| compound | system | functional | remark | result |
|---|---|---|---|---|
| bare TiN(100) surface | reaction MoF6 → MoF5* + F* at a full inhibitor layer of acetic acid (bound by AcOH → C2H3O2* + ½ H2; 5.6 per nm²), supercell area 1.78 nm², p<sub>gas</sub> = 10 Pa | transition-state theory on optB88-vdW//r2SCAN+rVV10 | not checked against measurements; each molecule is taken to wait as the bound ion; from a constrained structure, not a true saddle; its electronic state is in doubt; the adsorbed precursor is ionized, so this holds only at about one per cell; the inhibitors move aside, over an unknown barrier; the top may be a constrained point on the way into the layer; with estimated vibrations | log10 k<sub>fwd</sub> (k<sub>fwd</sub> in s⁻¹, adsorbed reactant) at 400 °C -0.1; log₁₀ of the forward reaction rate per surface site (s⁻¹) at 400 °C, back reaction ignored -0.4 |
| pristine W(110) | tris(tert-butoxy)(hydroxy)silane adsorbed on a full inhibitor layer of butanethiol (bound by BuSH → C4H9S* + ½ H2; 6.1 per nm²), 1.48 nm² of surface per supercell | r2SCAN+rVV10 | - | min. d(H···H) between adsorbate and inhibitor 1.90 angstrom; Δz of the precursor's Si from the undisturbed layer's top heavy atom, positive above it 3.1 angstrom; net Bader charge on the adsorbed molecule 0.00 e |